DFT results

GdGaI (P-3m1); r²SCAN+rVV10; ΔH_f -1.20 eV atom⁻¹
V12NiAl3 (No. 47); DFT (r2SCAN); ΔH_f -0.17 eV atom⁻¹
C36H42O2 (No. 2); r²SCAN+rVV10; ΔH_f -0.13 eV atom⁻¹
CaAgTl (P-6m2); DFT (r2SCAN); ΔH_f -0.35 eV atom⁻¹
Rb2Pu2TiS6 (No. 12); r²SCAN+rVV10; ΔH_f -1.80 eV atom⁻¹
Sr2AgBi2 (No. 12); r²SCAN+rVV10; ΔH_f -0.77 eV atom⁻¹
Np2Ir3Zn (No. 166); DFT (r2SCAN); ΔH_f -0.70 eV atom⁻¹
RhPt3Sn (No. 63); DFT (r2SCAN); ΔH_f -0.25 eV atom⁻¹
Li3MnU2Se6 (No. 12); DFT (r2SCAN); ΔH_f -1.44 eV atom⁻¹
EuSn2O2(OH)2 (No. 4); r²SCAN+rVV10; ΔH_f -1.74 eV atom⁻¹
orthorhombic BaSi2 (Pnma); DFT (r2SCAN); ΔH_f -0.46 eV atom⁻¹; vs observed: formation enthalpy = -36.6 kcal/mol, or -0.529 eV/atom (298 K)
Rb2ScTe3O12 (R-3m); DFT (r2SCAN); ΔH_f -1.61 eV atom⁻¹
AgCuHg2F8 (No. 2); DFT (r2SCAN); ΔH_f -1.57 eV atom⁻¹
Yb3Ag2 (No. 127); DFT (r2SCAN); ΔH_f -0.31 eV atom⁻¹
La2Ir3AgAs4 (No. 115); DFT (r2SCAN); ΔH_f -0.82 eV atom⁻¹
Mg3Cu8Ag (No. 156); DFT (r2SCAN); ΔH_f -0.09 eV atom⁻¹